Calculations on InAl₃As₃N (space group Pm, #6) with r²SCAN+SOC (remark: doubtful: it includes the strain energy of another functional's geometry) yield a heat of formation of -0.5 eV atom⁻¹.

Calculations on the magnesium silver indium selenide MgAgInSe₃ (space group Cm, #8) with optB86b-vdW (remark: doubtful: it includes the strain energy of another functional's geometry) yield a heat of formation of -0.6 eV atom⁻¹.

With MS1, we obtain for the titanium tantalum aluminum carbide Ti₂TaAlC₂ (space group P6₃mc, #186) a heat of formation of -0.8 eV atom⁻¹.

Calculations on Ga₄In₂PSb₅ (space group P3m1, #156) with MACE-MPA-0 (machine-learned potential) yield a heat of formation of -0.1 eV atom⁻¹.

With HSE06, we obtain for the Sr-Ag-Zn-Ga compound SrAgZn₂Ga (space group Imm2, #44) (remark: doubtful: it includes the strain energy of another functional's geometry) a heat of formation of -0.3 eV atom⁻¹.

Calculations on Ti4Cr (space group I4/m) with r2SCAN yield a heat of formation of 0.1 eV atom⁻¹.

With r2SCAN, we obtain for ordered YFe₂Sn₀.₅Si₁.₅ (space group Amm2, #38) a heat of formation of -0.5 eV atom⁻¹.

With PET-OMat-S+D3(BJ) (machine-learned potential), we obtain for Al2S3 (space group I41md) a heat of formation of -1.1 eV atom⁻¹. Measurements on Al2S3 (P61) find a formation enthalpy of -172.9 kcal/mol (298 K, combustion microbomb calorimetry).

With PBEsol, we obtain for the cesium sodium magnesium selenide CsNaMgSe₂ (space group I4̄m2, #119) a heat of formation of -1.2 eV atom⁻¹.

Calculations on the V-Cu-Zn compound V₂Cu₃Zn (space group P4/mmm, #123) with PBEsol+SOC (remark: doubtful: it includes the strain energy of another functional's geometry) yield a heat of formation of 0.1 eV atom⁻¹.

Calculations on Ti2InAlC (space group P4/mmm) with vdW-DF-cx (remark: doubtful: it includes the strain energy of another functional's geometry) yield a heat of formation of -0.4 eV atom⁻¹.

With PET-OMat-S (machine-learned potential), we obtain for the Pd-Au-In compound Pd₂AuIn (space group P4/mmm, #123) a heat of formation of -0.4 eV atom⁻¹.

Calculations on the barium silver silicide BaAg₃Si (space group R3m, #160) with PBEsol yield a heat of formation of -0.2 eV atom⁻¹.

Calculations on CaSb₂TiO₆ (space group R3, #146) with MS1 yield a heat of formation of -2.2 eV atom⁻¹.

With LDA, we obtain for LuH₂O₂Cl (space group P2₁/m, #11) a heat of formation of -2.4 eV atom⁻¹.

Calculations on the titanium gold telluride Ti₆AuTe₂ (space group P6̄2m, #189) with PET-OMAD-S (machine-learned potential) yield a heat of formation of -0.5 eV atom⁻¹.

Calculations on the Y-La-Ga compound YLa₂Ga₃ (space group P4/mmm, #123) with r²SCAN+SOC yield a heat of formation of -0.6 eV atom⁻¹.

With PET-OMat-S (machine-learned potential), we obtain for Sc2AuGa3 (space group P3m1) a heat of formation of -0.7 eV atom⁻¹.

With LDA, we obtain for InBAl₂Sb₄ (space group I4̄, #82) (remark: doubtful: it includes the strain energy of another functional's geometry) a heat of formation of 0.1 eV atom⁻¹.

With PBEsol, we obtain for the Ti-Pt-Pd compound Ti₄PtPd (space group P4/mmm, #123) a heat of formation of -0.6 eV atom⁻¹.

With rev-vdW-DF2, we obtain for the Hf-Ga compound HfGa₂ (space group P6/mmm, #191) a heat of formation of -0.3 eV atom⁻¹.

With r2SCAN, we obtain for the Ni-Ag-Cu compound NiAgCu₂ (space group I4̄m2, #119) a heat of formation of 0.2 eV atom⁻¹.

Calculations on SrYCuS3 (space group Cmcm) with vdW-DF-cx yield a heat of formation of -2.0 eV atom⁻¹.

Calculations on Rb₂SeSO₅ (space group P1, #1) with HSE06 yield a heat of formation of -1.4 eV atom⁻¹.